Zr3CuAl3Si2 [P31m], Pb_Al, 1/9 substitution / DFT-PBEsol / density of states within about 0.4 eV of the Fermi energy 0.421 states/eV per atom
Ca2LaBiO6 [R-3], (11-20) surface, 12.0 Å film / DFT-HSE06 / theoretical E_g 3.30 eV
YAu2GaAl [P4/nmm] / r2SCAN+rVV10+SOC / density of states within about 0.4 eV of the Fermi energy 0.408 states/eV per atom
MgZnSe2 [I-42d] / DFT-PBEsol / bulk modulus B_0 56 GPa